Compound; Space group; System; Functional; Result
rhombohedral Mg2SnGeO6; R3; (0001) in-plane biaxial strain of +1%; PBE+D3; calculated minimum direct band gap 2.958 eV
InAl2AsSb2; Cm; -; DFT-PBEsol; CBM effective mass 0.06 m_0